DFT results

Within r2SCAN with semicore states, an O atom (bonded to 4 Zn at 1.98 to 2.11 Å) in amorphous In-Zn oxide (In:Zn = 1:3) (defect-free, quenched sample 5) (remark: such values missed their lab check; a learned potential made the glass) is found to have a ¹⁷O quadrupole coupling C_Q (eQV_zz/h) of -2.18 MHz.
Within r2SCAN+rVV10, an unsupported 6-cation-layer Hf₀.₅Zr₀.₅O₂ (111) slab cleaved from the monoclinic P21/c phase (Hf and Zr in alternate planes, bare, doped with 1 Ti for Hf per 49 Å² cell, dopants in the middle layers) (remark: not checked against measurements) is found to have an average effective coordination number (ECN) of titanium atoms of 5.8, a mean Ti–ligand bond length of 2.007 angstrom, an average q_Bader(Ti) of 2.34 e and an average change in bond vectors far from the dopants of 0.01 angstrom.
N substituting for Si at an a-type threading edge dislocation (TED) in SiC in P6₃mc, #186 (4H, Burgers vector b = 1/3⟨11-20⟩, dislocation line ∥ [0001], (11̄00) glide plane, most stable core found, one defect every 10.1 Å along the dislocation) was studied in DFT-r2SCAN, where its shortest interatomic distance to N at the core in charge state +1 equals 1.33 angstrom, its Loewdin partial charge of the nitrogen atom at the dislocation core, for overall defect charge +1 equals 0.06 e, its separation between the most favourable binding site and the centre of the dislocation core in charge state +1 equals 2.5 angstrom and its excess Voronoi volume, in the undecorated dislocation core, of the lowest-energy site for defect charge +1 equals 14.7 %.
Within DFT-HSE06, monoclinic (P21/c) HfO2 with V on 12.5% of the cation sites and N on 6.25% of the anion sites (stress-free, one quasi-random Hf28V4O60N4 cell) (remark: not checked against measurements) is found to have a smallest pseudocubic lattice constant of 5.109 angstrom, a length of the middle pseudocubic axis of 5.124 angstrom and a longest pseudocubic lattice constant of 5.315 angstrom.
Within transition-state theory with Eckart tunneling on PW6B95-D3(BJ)//ωB97X-D3(BJ), the gas-phase oxidative addition Pt(CH3)2(cod) + CH3CH2I → Pt(C2H5)(CH3)2(cod)I (cod: 1,5-cyclooctadiene) (remark: the same calculation in ωB97M-V missed its lab check on rates; may be far slower at low pressure; backside and radical paths weren't searched) is found to have a log10 rate constant (cm3 molecule-1 s-1, 100 °C, high-P limit) of -35.4, a log10 rate constant (cm3 molecule-1 s-1, 200 °C, high-P limit) of -31.1, a log10 rate constant (cm3 molecule-1 s-1, 300 °C, high-P limit) of -28.3 and a log10 rate constant (cm3 molecule-1 s-1, 400 °C, high-P limit) of -26.3.
aqueous Si–N bond cleavage by H₃PO₄ at a Si(OH)-NH corner site of the Si₄(NH)₆ cage model of silicon nitride (other corners H-terminated) (associative pathway, 3 additional explicit waters, etchant concentration 1 mol/L) was studied in r2SCAN-D4/SMD//B3LYP-D4 (remark: this method missed its lab check), where its ΔG of adduct intermediate IM4 with respect to the separate reactants at 25 °C equals -36.9 kJ mol⁻¹ and its G(TS3, Si-N breaking) − ΣG(isolated reactants) at 25 °C equals -35.4 kJ mol⁻¹.
Within HSE06-D3(BJ)//r2SCAN+rVV10, the reaction Cu(tfac)2* → Cu vacancy + Cu(tfac)2(g) (tfac = trifluoroacetylacetonate) at a top Cu atom (originally bonded to 4 Cl) on CuCl2(001) (1.67 nm² cell) (remark: not checked against measurements; a lower magnetic state may exist; a state is an ion pair, not a neutral adsorbed molecule; its electronic state is in doubt) is found to have an energy to desorb the etch product of 0.78 eV.
An N atom (in C6H18N3Si; bonded to 2 C and Si, and to Pt of the surface; one of 2 alike) of reacted SiH(NMe2)3 (split into C6H18N3Si (on Pt) and H (on Pt)) on clean (111) surface of platinum (θ = 0.94 nm⁻²) was studied in r2SCAN on r2SCAN+rVV10 geometries (remark: other products may be lower), where its ground-state Bader charge of N equals -1.37 e, its q_Bader(N) with the core hole (hole charge included) equals -1.27 e and its adsorbate's uptake of Bader electrons in response to core ionisation (overstates the charge transfer) equals 0.68.